Calculations on Ti_2 on clean W-terminated WC(0001) (lowest form found, unreacted with the surface) with DFT (PBEsol) (remark: the same calculation in r2SCAN+rVV10 missed its lab check) yield an average adatom–adatom binding energy per atom of the cluster, isolated-adatom reference (positive = attractive) of 0.10 eV, an E<sub>detach</sub> (one atom to an isolated adatom) of 0.20 eV, an energy per atom relative to the bulk metal of 0.55 eV and a mean adsorption energy per atom relative to free atoms (positive = exothermic) of 5.27 eV.